Calculations on NaSbTeSe (P2_12_12_1, No. 19) with diffusion Monte Carlo on cohesion (with LDA's fixed nodes, against r²SCAN+rVV10) yield a cohesive energy correction ΔE_coh from diffusion quantum Monte Carlo of -0.18 eV/atom.